Calculated properties

With r2SCAN on r2SCAN+rVV10 geometries, we obtain for intact adsorbed AlEt3 on α-cristobalite SiO2(101) with 4.9 single silanols per nm² (coverage 0.61 per nm²) a ΔE_vac (adsorbate-covered minus adsorbate-free surface) of 0.21 eV.